DFT results

Crystal  Symmetry  Method  Result
Cr3(PO4)4  Cccm  r²SCAN+U+rVV10  3d orbital population per Cr atom (occupied states) 4.0; band center ε_3d − E<sub>F</sub> of occupied Cr states -3.15 eV; 3p orbital population per P atom (occupied states) 1.0; band center ε_3p − E<sub>F</sub> of occupied P states -5.65 eV; 2p orbital population per O atom (occupied states) 4.9; band center ε_2p − E<sub>F</sub> of occupied O states -3.63 eV
monoclinic NiInSn<sub>3</sub>  C2/m  r²SCAN  5s orbital population per Sn atom (occupied states) 1.6; band center ε_5s − E<sub>F</sub> of occupied Sn states -6.97 eV; 5p orbital population per Sn atom (occupied states) 2.5; band center ε_5p − E<sub>F</sub> of occupied Sn states -3.47 eV
CaCTeO5  Pbca  r²SCAN  2p orbital population per C atom (occupied states) 1.4; band center ε_2p − E<sub>VBM</sub> of occupied C states -6.02 eV; 5s orbital population per Te atom (occupied states) 1.4; band center ε_5s − E<sub>VBM</sub> of occupied Te states -8.01 eV; 5p orbital population per Te atom (occupied states) 1.9; band center ε_5p − E<sub>VBM</sub> of occupied Te states -4.03 eV
monoclinic Mg<sub>2</sub>RuSi<sub>2</sub>  C2/m  r²SCAN  4d orbital population per Ru atom (occupied states) 7.8; band center ε_4d − E<sub>F</sub> of occupied Ru states -2.72 eV; 3p orbital population per Si atom (occupied states) 3.3; band center ε_3p − E<sub>F</sub> of occupied Si states -3.52 eV
monoclinic NiC<sub>4</sub>O<sub>4</sub>·4H<sub>2</sub>O  C2/c  r²SCAN+U+rVV10  2p orbital population per O atom (occupied states) 4.9; band center ε_2p − E<sub>VBM</sub> of occupied O states -4.86 eV
monoclinic C<sub>12</sub>H<sub>6</sub>Cl<sub>4</sub>  C2/c  r²SCAN+rVV10  2p orbital population per C atom (occupied states) 3.0; 1s orbital population per H atom (occupied states) 0.7; band center ε_1s − E<sub>VBM</sub> of occupied H states -5.98 eV; 3p orbital population per Cl atom (occupied states) 5.1; band center ε_3p − E<sub>VBM</sub> of occupied Cl states -3.28 eV
monoclinic Na<sub>2</sub>Ag<sub>2</sub>NpTe<sub>4</sub>  C2/m  r²SCAN+rVV10  4d orbital population per Ag atom (occupied states) 9.9; band center ε_4d − E<sub>VBM</sub> of occupied Ag states -4.33 eV; 6d orbital population per Np atom (occupied states) 2.4; 5f orbital population per Np atom (occupied states) 4.1; band center ε_5f − E<sub>VBM</sub> of occupied Np states -1.30 eV; 5s orbital population per Te atom (occupied states) 1.8
Sc3Pt4Zn  P4/mmm  r²SCAN  3d orbital population per Sc atom (occupied states) 1.8; band center ε_3d − E<sub>F</sub> of occupied Sc states -3.15 eV; 5d orbital population per Pt atom (occupied states) 9.1; band center ε_5d − E<sub>F</sub> of occupied Pt states -3.84 eV; 3d orbital population per Zn atom (occupied states) 10; band center ε_3d − E<sub>F</sub> of occupied Zn states -7.75 eV